{"formula": "aluminium nitride (AlN)", "sg": "P63mc", "case": "(01-12) face, wurtzite structure, 18.3 Å slab, with a stepped cut in a cell of 6.21 × 7.96 Å at 67°", "xc": "r2SCAN", "remark": "may depend on the slab's thickness; on a k-mesh that may miss the band edges", "computed slab band gap including surface states [eV]": 0.96}